Q: What does DFT-HSE06 give for CaMg3Si4O12 in C2?
A: The computed band gap is 6.7 eV.

Task: estimate the r²SCAN + SOC result for the cesium barium plutonium oxide Cs2BaPuO6 in Fm-3m, no. 225.
Answer: spin splitting ΔEVB 0.00 meV, valence-band spin-splitting constant 0.00 eV Å, spin splitting of the conduction band 0.00 meV and conduction-band spin-splitting constant α 0.00 eV Å

Q: What does DFT-r2SCAN give for RuAsTe in P21/c, no. 14?
A: The 11 component of the elastic stiffness tensor in Voigt notation is 246 GPa, the 12 component of the elastic stiffness tensor in Voigt notation is 61.7 GPa, the 13 component of the elastic stiffness tensor in Voigt notation is 67.1 GPa, the 22 component of the elastic stiffness tensor in Voigt notation is 311 GPa, the 23 component of the elastic stiffness tensor in Voigt notation is 60.4 GPa and the 33 component of the elastic stiffness tensor in Voigt notation is 257 GPa.

Q: What does DFT-r2SCAN give for Ca2Ni3AuGe4 in P-4m2?
A: The intraband plasma frequency is 4.78 eV, the root mean square (RMS) electron velocity on the Fermi surface is 5.68 ×10⁵ m/s, the product of electrical resistivity ρ and carrier mean free path λ is 12.7 ×10⁻¹⁶ Ω m², the lowest plasma frequency ωp is 3.14 eV, the ħω_p (max) is 5.41 eV and the ρλ product along the best axis is 9.82 ×10⁻¹⁶ Ω m².

Task: estimate the r²SCAN+rVV10 result for C10H22Cl4Cu2N2 in P21/c, no. 14.
Answer: me*[010] 1.4 m0, me* (8° from a*) 1.4 m0 and effective mass of electrons at an angle of 8° to the crystallographic c axis 3.5 m0

Q: What does DFT-r2SCAN give for the cerium nickel bismuth hydride CeNiBiH2 in P63/mmc, no. 194?
A: The magnetic moment is 0.0 Bohr magnetons per atom.

Task: estimate the r²SCAN+rVV10 result for the gallium selenide GaSe2 in P-1, no. 2.
Answer: enthalpy of formation -0.5 eV atom⁻¹

Q: What does DFT-r2SCAN give for ScCoIn5 intermetallic in P4/mmm, no. 123?
A: The volume-normalized absorption cross section of a small nanosphere in water (400–700 nm) is 11 μm²/μm³ and the volume-normalized absorption cross section of a small nanosphere in water (700–1350 nm) is 4.4 μm²/μm³.